{"formula": "Al1 B5 N6", "sg": "P-62m", "case": "external pressure of 1.5 GPa", "xc": "PBE+D3(BJ)", "change in volume [%]": -4.045}
{"formula": "WMoO6", "sg": "P4/mmm", "xc": "PET-MAD-S 1.6 (machine-learned potential)", "elastic constant C44 [GPa]": 62.96}
{"formula": "Ni6TlIn3", "sg": "P63/mmc", "xc": "DFT-PBE", "volume [Å³ per atom]": 15.7}
{"formula": "Al1 As1 B3 N3", "sg": "Imm2", "case": "same cell size and shape as AlB3N3P", "xc": "HSE06@PBE", "theoretical band gap [eV]": 1.67}
{"formula": "beta-Li2SO4", "sg": "P21/c", "case": "-1.5% uniaxial strain along [010]", "xc": "DFT-r2SCAN", "longest distance from S to its first shell of neighbours [Å]": 1.483, "mean transverse strain [%]": 0.504}
{"formula": "ordered Zr0.5Ti0.5O2", "sg": "P-4m2", "xc": "DFT-PBEsol", "density [g/cm³]": 5.403, "mean distance to the nearest neighbour [Å]": 1.986, "lattice constant a [Å]": 3.483, "lattice constant c [Å]": 5.147, "mean distance from the Zr site to its 4 nearest neighbours [Å]": 2.015, "observed": "Zr0.5Ti0.5O2 (orthorhombic, Pbcn): density 5.15 g/cm³ (theoretical density from unit cell)"}
{"formula": "BiTeCl", "sg": "P63mc", "case": "+3% biaxial strain in the (0001) plane", "xc": "PET-OMat-S+D3(BJ) (machine-learned potential)", "volume [Å³ per atom]": 33.4}
{"formula": "ordered Si0.625Ge0.375", "sg": "P-43m", "case": "-0.75% uniaxial deformation along [110]", "xc": "Tersoff (force field)", "lowest optical phonon at the zone centre (negative if imaginary) [cm⁻¹]": 177.3}
{"formula": "ordered Hf0.25Zr0.75O2", "sg": "P1", "xc": "DFT-r2SCAN", "formation energy [eV per atom]": -3.83}
{"formula": "wurtzite AlN", "sg": "P63mc", "xc": "GW (G0W0@PBE)", "theoretical band gap [eV]": 5.65, "observed": "band gap 6.02 eV (298 K, direct)"}
{"formula": "WOS", "sg": "P-6m2", "xc": "rev-vdW-DF2", "density [g/cm³]": 8.777, "mean distance to the nearest neighbour [Å]": 2.241, "lattice constant a [Å]": 2.981, "lattice constant c [Å]": 11.40, "mean distance from the S site to its 3 nearest neighbours [Å]": 2.383}
{"formula": "Al4SbAs3", "sg": "P-43m", "xc": "TPSS", "hole mass (harmonic mean over directions) [m_e]": 0.218, "shear modulus (Hill average) [GPa]": 37.42, "Young's modulus (Hill average) [GPa]": 94.12, "elastic constant C11 [GPa]": 98.85, "elastic constant C12 [GPa]": 47.62}